DFT results

Q: What does r2SCAN+rVV10 give for In₆SnBi₄ [P-6m2]?
A: The plasma energy ħω_p is 4.51 eV, the vF,rms is 7.43 ×10⁵ m/s, the ρ·λ is 19.4 ×10⁻¹⁶ Ω m², the minimum plasma frequency is 3.71 eV, the plasma frequency along the direction where it is highest is 5.79 eV and the ρλ product along the best axis is 13.4 ×10⁻¹⁶ Ω m².

Task: estimate the r²SCAN result for In₅Sn₆ [C2/m].
Answer: real dielectric function ε1(633 nm) -32 and Im(ε) at 633 nm 29

Q: What does r²SCAN give for Sc₂Cu₇ [R-3m]?
A: The N_3d(EF) of Sc in states/(eV·Sc atom) is 1.33 and the N_3d(EF) of Cu in states/(eV·Cu atom) is 0.16.

Task: estimate the HSE06 result for Li₂TlTaS₄ [I-42m].
Answer: calculated Eg^dir 2.83 eV, calculated band-gap energy (incl. SOC) 2.77 eV and calculated smallest direct gap including spin–orbit coupling (SOC) 2.77 eV

Q: What does r2SCAN+rVV10 give for tin monosulfide [P6₃mc]?
A: The imaginary part of the interband dielectric function at 0.5 eV is 0.00, the imaginary part of the interband dielectric function at 0.75 eV is 0.00, the imaginary part of the interband dielectric function at 1 eV is 0.01, the imaginary part of the interband dielectric function at 1.25 eV is 0.42, the imaginary part of the interband dielectric function at 1.5 eV is 0.63 and the imaginary part of the interband dielectric function at 2 eV is 1.9.

Task: estimate the r2SCAN+U result for Li₃CeBr₆ [C2].
Answer: μ_Ce 1.01 μB

Q: What does r²SCAN give for Mg4CuAg3 [P4/mmm]?
A: The elastic stiffness C11 is 94.3 GPa, the elastic stiffness C12 is 59.0 GPa, the elastic stiffness C13 is 63.5 GPa, the elastic stiffness C33 is 89.7 GPa, the elastic stiffness C44 is 57.6 GPa and the elastic stiffness C66 is 55.9 GPa.

Q: What does r²SCAN give for Ba6AmCl2F12 [P-6]?
A: The conduction-band density-of-states effective mass is 0.39 m₀, the effective DOS Nc (T = 300 K) is 6.1e+18 cm⁻³, the energy distance to the next-lowest conduction band with the same spin orientation is 0.51 eV, the energy of the opposite-spin conduction band minimum above the CBM is 0.12 eV, the hole DOS effective mass is 21 m₀ and the valence-band effective DOS at 300 K is 2.5e+21 cm⁻³.

Task: estimate the r²SCAN result for W₅Al [Cmmm].
Answer: N_5d(EF) of W in states/(eV·W atom) 0.42 and N_3p(EF) of Al in states/(eV·Al atom) 0.061

Q: What does r²SCAN give for K₆U₂Mo₄O₂₁ [P-1]?
A: The elastic stiffness C11 is 47.8 GPa, the elastic stiffness C12 is 23.6 GPa, the elastic stiffness C13 is 16.2 GPa, the elastic stiffness C22 is 57.8 GPa, the elastic stiffness C23 is 16.0 GPa and the elastic stiffness C33 is 72.9 GPa.

Task: estimate the r2SCAN+U+rVV10 result for (NH4)2MnF6 [P63mc].
Answer: conduction-band effective mass 9.90 m₀

Task: estimate the r2SCAN+rVV10 result for La₄Sb₂PS [P2/m].
Answer: nearest-neighbour bond length d(La–P) 3.03 Å, nearest-neighbour bond length d(La–S) 3.06 Å and nearest-neighbour bond length d(La–Sb) 3.19 Å

Task: estimate the r²SCAN result for Zr₃NbIn₂ [Cmmm].
Answer: per-atom electron population of the occupied In(5p) states 2.3 and centroid of the occupied In 5p PDOS (EF = 0) -2.34 eV

Q: What does r²SCAN give for TaCo4Au [F-43m]?
A: The N(EF) with SOC is 1.03 per eV per atom.

Task: estimate the HSE06 result for Pb(PF6)2 [P-4m2].
Answer: calculated Eg^dir 8.26 eV, calculated band-gap energy (incl. SOC) 6.85 eV and calculated smallest direct gap including spin–orbit coupling (SOC) 6.89 eV

Task: estimate the r²SCAN result for La₃Cu₂In₃ [P-62m].
Answer: ħω_p (intraband, unscreened) 3.18 eV, lowest unscreened intraband plasma energy over electric-field directions 2.48 eV, lowest plasmon energy 11.98 eV, plasmonic quality factor −ε1/ε2 at 633 nm 0.35, solar absorptance of an opaque sample 39 % and visible light transmittance of a 10 nm film 27 %